DFT results

formula, symmetry, system, functional, remark, result
TlCuCl2F, Cmme, -, r²SCAN+rVV10, -, largest altermagnetic splitting between spin-up and spin-down bands 0.37 eV; mean altermagnetic spin-splitting energy ⟨ΔE⟩ 0.062 eV; energy gain of the most stable altermagnetic configuration over the lowest non-altermagnetic one -0.1 meV per magnetic atom
CrVO3F, Amm2, -, "r²SCAN+U fit to orders, mean field", -, Curie temperature TC in the mean-field approximation (energy-mapping method) 288 K
CsTlCl4, I41/a, -, DFT-r2SCAN, -, magnetic moment 0.00 μ_B/atom
Gd(SeO3)F, P21/m, -, DFT-r2SCAN, -, mean atomic volume 17.4 Å³/atom
SrCaRu2O6, Pmc21, -, DFT-r2SCAN, -, ΔHf -2.05 eV/atom
Ta3Mn8Al5, I4/mmm, -, DFT-r2SCAN, -, site magnetic moment (max.) 3.16 μB; saturation magnetisation μ_0M_s 1.06 T; abs((N_↑ − N_↓)/(N_↑ + N_↓)) at EF 20 %; energy of the lowest non-ferromagnetic order relative to the ferromagnetic state 90 meV per magnetic atom
Rb2CaFeF6, Immm, -, r²SCAN+U, the magnetic order is undecided, site magnetic moment (max.) 3.49 μB; saturation magnetisation μ_0M_s 0.29 T; energy of the lowest non-ferromagnetic order relative to the ferromagnetic state 0.0 meV per magnetic atom
Mg(OH)Cl, P21/m, -, r²SCAN+D3, -, mean atomic volume 13.8 Å³/atom
BeP2O6, C2, -, PBE0, -, magnetic moment 0.00 μ_B/atom
Hg2Mn2OF6, Fd-3m, -, DFT-r2SCAN, -, mean atomic volume 13.9 Å³/atom
LiTl2LuF6, P63mc, -, DFT-HSE06, -, magnetic moment 0.00 μ_B/atom
VRuP, Pnma, no spin, DFT-r2SCAN, -, mean atomic volume 12.9 Å³/atom
Sr2NI, R-3m, -, DFT-r2SCAN, -, theoretical density 4.86 g/cm³; crystal binding energy relative to isolated atoms 3.71 eV/atom
2H-BaMnO3, P63/mmc, "double counting: following, kelvin: 600", "PBEsol+DMFT at 600 K, paramagnetic", -, "Eg (DMFT, paramagnetic) 1.4 eV; largest screened local moment along one axis from paramagnetic DMFT 2.9 μB; maximum instantaneous local moment along a single axis (DMFT) 3.10 μB"
NpPt2Ge2, P21/c, -, DFT-PBEsol, -, ΔHf -0.48 eV/atom
K2CoH7, P63mc, -, DFT-r2SCAN, -, magnetic moment 0.00 μ_B/atom